First-principles data

the reaction Ru(dmpd)* → Ru* + dmpd* on Ru(10-15) (dmpd: 2,4-dimethylpentadienyl) was studied in optB88-vdW//rev-vdW-DF2 (remark: the same calculation in rev-vdW-DF2 missed its lab check; an earlier saddle may be higher), where its activation barrier from the adsorbed reactant equals 0.25 eV.
Within optB88-vdW//r²SCAN+rVV10, the reaction Ru(tmm)(CO)3 → Ru(tmm)(CO)2* + CO* (Ru(tmm)(CO)3 = tricarbonyl(trimethylenemethane)ruthenium) at a full inhibitor layer of trimethoxy(propyl)silane (bound by Si(nPr)(OMe)3 → SiC5H13O2* + CH2O* + ½ H2; 2.0 per nm²) on bare Mo(110) (1.54 nm² cell) (remark: not checked against measurements; the inhibitors move aside, over an unknown barrier) is found to have a reaction energy (from the separated reactants to the adsorbed products) of -0.55 eV.
polar Pca2₁ HfO2 with cation-site fractions of 6.25% Al and 6.25% Nb (stress-free, one quasi-random Hf28Al2Nb2O64 cell, uniform polarization reversal through the tetragonal structure) was studied in r²SCAN+rVV10 (remark: the tetragonal structure is distorted), where its volume per cation site (at the transition state) equals 33.24 Å³ and its computed band gap (at the transition state) equals 3.7 eV.
Within PBE0-D3(BJ)//ωB97X-D3(BJ), the gas-phase dissociative electron attachment e⁻ + Nb(OMe)3 → Nb(OMe)2⁻ + OCH3 (remark: not checked against measurements) is found to have a thermochemical threshold energy at 0 K of 3.45 eV.
Within DD-r²SCAN, Si-site Hg (HgSi) in 4H-carborundum (in its lowest form at each charge) (remark: not checked against measurements) is found to have a lowest principal value of the elastic dipole (positive if it expands the crystal) (charge -1, Fermi level at the valence band top) of 10.7 eV, a middle principal value of the elastic dipole (positive if it expands the crystal) (charge -1, Fermi level at the valence band top) of 17.6 eV and a highest principal value of the elastic dipole (positive if it expands the crystal) (charge -1, Fermi level at the valence band top) of 22.6 eV.
An O atom (neighbours Zn at 1.92 Å (which has 4 O), Zn at 1.97 Å (5 O), Zn at 2.07 Å (5 O), In at 2.13 Å (5 O); 2.47 Å from the defect) at interstitial H (charge 0; as H on metal; nearest metals Zn at 1.8 Å, Ga at 2.0 Å, Zn at 2.7 Å, In at 3.1 Å and Ga at 3.1 Å) in a-InGaZnO4 (cooling rate 270 K/ps) was studied in DFT-r2SCAN (remark: a learned potential made the glass; the structure isn't a minimum in HSE06; this form is never the stable one in HSE06), where its isotropic ¹⁷O hyperfine coupling equals -24.0 MHz, its principal ¹⁷O hyperfine value (smallest in size) equals -9.3 MHz, its principal ¹⁷O hyperfine value (middle in size) equals -9.6 MHz and its principal ¹⁷O hyperfine value (largest in size) equals -53.0 MHz.
Within ωB97M-V/SMD//B3LYP-D4, the cleavage of the Si–Si bond in the Si cluster model SiH2F-SiH3 by aqueous HF2⁻ (3 further explicit waters, etchant at 1 mol/L, associative path) (remark: this method missed its lab check) is found to have an electronic energy of the reactant complex relative to the separated reactants of -28.2 kJ/mol, an electronic energy of the first intermediate relative to the separated reactants (adduct) of -53.2 kJ/mol, an electronic energy of the second transition state relative to the separated reactants (Si-Si breaks) of 15.6 kJ/mol, an electronic energy of the second intermediate relative to the separated reactants (with the bond broken and a new group on the center) of 8.8 kJ/mol, an electronic energy of the third transition state relative to the separated reactants (Si-F forms and H transfer) of 10.7 kJ/mol and an electronic energy of the third intermediate relative to the separated reactants (with the bond broken and a new group on the center) of -17.6 kJ/mol.
Within DFT-r2SCAN, C15 Pt2Ca in Fd-3m, no. 227 (r2SCAN structure) is found to have a ballistic conductance per area (across the (001) plane) of 0.667 ×10¹⁵ S/m², a ballistic conductance per area (across the (110) plane) of 0.686 ×10¹⁵ S/m² and a ballistic conductance per area (across the (111) plane) of 0.646 ×10¹⁵ S/m².
Within HSE06-D3(BJ)//r²SCAN+rVV10, the reaction Zr* + 4 F* + 4 SiCl4(g) → Zr vacancy + ZrCl4(g) + 4 SiFCl3(g) at a top Zr atom (originally bonded to 6 F) on glassy ZrF4 (1.39 nm² cell) (remark: r2SCAN+rVV10 missed its lab check on which materials etch; one site of one small amorphous model) is found to have an overall reaction energy per atom removed of 1.55 eV.
one C atom on free-standing monolayer h-BN with a single B vacancy (where it lands) was studied in rev-vdW-DF2 on r²SCAN+rVV10 geometries, where its net spin moment equals 1 μB.
A random distribution of H on the N sublattice of tantalum heminitride in P-3m1, no. 164 (3.0 per 100 lattice sites, or 9% of the N sites) was studied in DFT-PBEsol, where its root-mean-square displacement of the atoms from their lattice sites equals 0.02 Å and its largest principal strain against the perfect crystal at equal volume (in any cell, uncertain by up to 2 points) equals 0.8 %.
Within r²SCAN+rVV10 on rescaled rev-vdW-DF2 geometries, Sn in place of one Ta atom 1.2 Å below the Si-terminated TaSi2(10-12) surface (Sn relaxes off the site) (remark: the same calculation in rev-vdW-DF2 missed its lab check on pure metals) is found to have a substitution energy (Sn taken from solid α-Sn, Ta returned to solid Ta) of 1.91 eV.
the aqueous cleavage of the Si-O bond of Si(CH2Cl)(OH)2-OSiH3 (a cluster model of a low-k film or a silane's monolayer) by HF2⁻ (3 further explicit waters, etchant at 1 mol/L, associative path) was studied in r²SCAN-D4/SMD//B3LYP-D4 (remark: this method missed its lab check), where its Gibbs energy of the reactant complex relative to the separated reactants (25 °C) equals 5.5 kJ/mol, its Gibbs energy of the first transition state relative to the separated reactants (Si-F forms and H transfer, 25 °C) equals 41.8 kJ/mol, its Gibbs energy of the intermediate relative to the separated reactants (adduct, 25 °C) equals 27.0 kJ/mol, its Gibbs energy of the second transition state relative to the separated reactants (Si-O breaks and H transfer, 25 °C) equals 49.1 kJ/mol and its Gibbs energy of the product complex relative to the separated reactants (25 °C) equals 6.9 kJ/mol.
The reaction Si3H8(g) → Si2H5* + SiH3* (dissociative adsorption; Si2H5 goes to the Si atom and SiH3 to the Ge atom) at neighbouring atoms of two dimers in one row (bare Si and bare Ge) on otherwise H-terminated Si(001)-(2×1) (2.36 nm² cell) was studied in r²SCAN+rVV10, where its length of the new Si-Si bond in the product equals 2.36 Å and its length of the new Si-Ge bond in the product equals 2.37 Å.
Within r²SCAN+rVV10, an isolated F atom on suspended pristine monolayer h-BN (remark: r2SCAN+rVV10 missed the one such barrier measured; bonds of the sheet break open; the atom probably desorbs more easily than it passes) is found to have a barrier to pass through the sheet from where it lands of 5.32 eV.
the reaction Mo(N(CH3)2)4(g) + 2 SiH4(g) → MoSi2(s) + 4 CH3NCH2(g) + 6 H2(g) was studied in r²SCAN+rVV10//rev-vdW-DF2 (remark: this method missed its lab check, putting depositions too far uphill), where its electronic reaction energy equals 1.88 eV, its reaction free energy with each gas at 1 bar (200 °C) equals -3.29 eV, its reaction free energy with each gas at 1 bar (300 °C) equals -4.20 eV and its reaction free energy with each gas at 1 bar (400 °C) equals -5.13 eV.
intermetallic Ca2Cu in Pnma, no. 62 (r2SCAN structure, axes b < a < c) was studied in DFT-r2SCAN (remark: without dispersion, so weakly bound layers or chains may lie too far apart), where its ballistic conductance per area (across the (111) plane) equals 0.388 ×10¹⁵ S/m².
A Ga atom (bonded to 4 O; 3.32 Å from the defect) at interstitial H (charge -1; as a hydroxyl; nearest metals Ga at 2.3 Å, Zn at 2.6 Å, Ga at 2.7 Å, Zn at 2.9 Å and Zn at 3.3 Å) in a-InGaZnO (In:Ga:Zn = 1:3:2) was studied in DFT-r2SCAN (remark: not checked against measurements; a learned potential made the glass; metals trap two of the electrons, and in HSE06 such forms are almost never as stable as charge +1; without the cell's charged background, about 0.2 eV higher per unit of positive charge; with the core hole its sign may differ), where its initial-state Ga 1s binding-energy shift (relative to its element's mean in the defect-free film) equals -0.12 eV and its initial-state Ga 1s binding-energy shift (relative to the same atom without the defect) equals -0.20 eV.
Within DFT-PBEsol, tungsten atom replacing rhodium at the Σ3 [1-10](112) symmetric tilt grain boundary in RhAl of CsCl type (one solute atom per 0.87 nm²) (remark: not checked against measurements) is found to have a Rice-Wang change in the work of separation per solute atom (negative if embrittling) (solute left where the cleavage finds it) of 1.35 eV.
the F-43m phase of InP with S-for-P substitution at 6.25% of the P positions (doping level 1.2×10²¹ cm⁻³) (periodic array of neutral dopants, at the undoped r2SCAN+rVV10 lattice, no spin-orbit coupling) was studied in HSE06 on r²SCAN geometries (remark: not checked against measurements), where its band velocity relative to the undoped band's (corrected for the array's band folding, at the Fermi surface) equals 1.01, its spectral weight kept by the unfolded band (at the Fermi surface) equals 76 %, its share of the band on S (at the Fermi surface) equals 6.2 % and its share of the band on the replaced atom before doping (at the Fermi surface) equals 2.7 %.
Within DD-RSH-CAM, a K interstitial (K_i) in α-trisilicon tetranitride (remark: the carriers may be the host's own; a lower state may be missing; a further charge may be stable; this method missed its lab check) is found to have an only stable charge of 1 e.
Within rev-vdW-DF2//r²SCAN+rVV10, the reaction Cl* + H* → HCl(g) (recombinative desorption) at an adatom and the nearest rest atom (Si-Cl and Si-H) on otherwise clean silicon(111)-2×2 with adatoms (1.54 nm² cell) (remark: r2SCAN+rVV10 missed its lab check on barriers; no saddle was found) is found to have an activation barrier of 2.42 eV.
the electron-attachment-induced fragmentation of vapor-phase SeI3 into SeI2⁻ and neutral I was studied in CCSD(T)//ωB97X-D3(BJ) (remark: not checked against measurements), where its thermochemical threshold energy at 0 K equals -2.20 eV.
Within G₀W₀@r²SCAN + r²SCAN relaxation energies, a Mo interstitial (Mo_i) in tetraboron carbide in Cm, no. 8 (remark: a lower state may be missing; less sure for a partly filled d or f shell; an unsure finite-size correction; a charge may not be stable; the host's gap may be too narrow; not converged with the cell's size; not checked against measurements) is found to have a transition level above valence band (+2/+1) of 1.37 eV.
hcp elemental magnesium in P6_3/mmc, no. 194 was studied in LAK (remark: not checked against measurements), where its product ρλ of resistivity and mean free path (constant mean free path, along a) equals 11.7 ×10⁻¹⁶ Ω m², its product ρλ of resistivity and mean free path (constant mean free path, along c) equals 9.99 ×10⁻¹⁶ Ω m² and its product ρλ of resistivity and mean free path (constant mean free path, averaged over directions) equals 11.1 ×10⁻¹⁶ Ω m².
Sn-doped monoclinic ZrO2 (P21/c) with 3.12% of cation sites substituted (stress-free, one quasi-random Zr31SnO64 cell) was studied in r²SCAN+rVV10 (remark: not checked against measurements), where its mean optical permittivity equals 4.88.
Within r²SCAN+rVV10, the reaction Si-C + HCl → Si-Cl + H-C of one molecule with one Si-C bond in amorphous hydrogenated silicon carbonitride (a-SiCN:H) containing 39 at.% hydrogen (Si36N22C28H54 model) (at one 1.92 Å bond picked for a low transition state, with the attacked Si bonded to 2 N and 2 C, and the leaving C to 1 H and 3 Si at angles of 93°, 102° and 146° to the bond, before the molecule comes) (remark: the glass is a bond-switching model) is found to have a Bader charge of the attacked Si of 2.87 e and a Bader charge of the leaving C of -2.11 e.
Within PBE0-D3(BJ)//ωB97X-D3(BJ), the reactant complex of the gas-phase protolysis MoF6 + (CH3)2NNH2 → Mo(CH3N(CH3)NH)F5 + HF (singlet) (remark: not checked against measurements) is found to have an enthalpy at 298 K relative to the separated reactants of -60.4 kJ/mol.
Within CCSD(T)//ωB97X-D3(BJ), gaseous Mo(NH2)4 (name: tetraamidomolybdenum) (remark: not checked against measurements) is found to have a vertical ionization energy of 5.96 eV and an adiabatic ionization energy of 5.88 eV.
The reaction O-SiH2I* + O3 → O-SiHI(OOOH)* (oxidant's insertion; following O-H* + SiH2I2 → O-SiH2I* + HI; the grafted Si is bonded to one O of the surface) on silanol-terminated SiO2(101) in the α-cristobalite structure, α_OH = 4.9 OH/nm² (single silanols only) (1.63 nm² cell) was studied in ωB97M-V//r²SCAN+rVV10 (remark: not checked against measurements; one determinant describes ozone poorly), where its activation barrier (from the adsorbed state) equals 0.43 eV, its transition-state energy (relative to the separated reactants) equals 0.34 eV, its reverse barrier equals 4.37 eV and its overall barrier (largest rise from any state to a later one) equals 0.43 eV.
Within scalar-relativistic LDA, a pair of neutral Pd atoms in vacuum (lowest electronic state found, head-on collision, by centre-of-mass energy) (remark: not checked against measurements) is found to have a distance of closest approach (at 1 eV) of 1.880 Å, a distance of closest approach (at 3 eV) of 1.791 Å, a distance of closest approach (at 10 eV) of 1.622 Å, a distance of closest approach (at 30 eV) of 1.419 Å, a distance of closest approach (at 100 eV) of 1.164 Å and a distance of closest approach (at 300 eV) of 0.924 Å.
Within HSE06 on r²SCAN geometries, an O atom (bonded to 2 In and 1 Zn at 1.93 to 2.19 Å) in a-InGaZnO (In:Ga:Zn = 5:1:6) (defect-free, quenched sample 3) (remark: such values missed their lab check; a learned potential made the glass) is found to have a quadrupole coupling C_Q of ¹⁷O of 4.48 MHz.